* unsupported (100) slab of rutile GeO<sub>2</sub> (space group P42/mnm) containing 4 cation layers, bare surfaces: r²SCAN+rVV10 (remark: not checked against measurements) magnitude of the in-plane cation–anion polar displacement at the film center 0.098 Å, absolute value of the out-of-plane polar displacement u<sub>OOP</sub> (cations relative to anions, slab centre) 0.000 Å
* unsupported (110) slab of rutile TiO<sub>2</sub> (space group P42/mnm) containing 4 cation layers, clean film held at +2% biaxial lattice strain: r²SCAN+rVV10 (remark: not checked against measurements) magnitude of the in-plane cation–anion polar displacement at the film center 0.094 Å, absolute value of the out-of-plane polar displacement u<sub>OOP</sub> (cations relative to anions, slab centre) 0.000 Å
* a free-standing (010) film of 6 cation layers cut from monoclinic (P21/c) ZrO2, at +3% biaxial strain, bare: r²SCAN+rVV10 (remark: not checked against measurements) magnitude of the in-plane cation–anion polar displacement at the film center 0.154 Å, absolute value of the out-of-plane polar displacement u<sub>OOP</sub> (cations relative to anions, slab centre) 0.000 Å
* isolated slab with 6 metal-atom layers built from bulk P21/c Hf<sub>0.5</sub>Zr<sub>0.5</sub>O<sub>2</sub> in the (010) orientation, ordering: alternating Hf/Zr planes, added O (as peroxide): 1 per face per cell, cell area: 27 Å²: r²SCAN+rVV10 (remark: not checked against measurements) magnitude of the in-plane cation–anion polar displacement at the film center 0.050 Å, absolute value of the out-of-plane polar displacement u<sub>OOP</sub> (cations relative to anions, slab centre) 0.006 Å
* isolated slab with 3 metal-atom layers built from bulk P21/c HfO<sub>2</sub> in the (001) orientation, bare surfaces: r²SCAN+rVV10 (remark: not checked against measurements; it may have no barrier to the lower form; only metastable) magnitude of the in-plane cation–anion polar displacement at the film center 0.047 Å, absolute value of the out-of-plane polar displacement u<sub>OOP</sub> (cations relative to anions, slab centre) 0.005 Å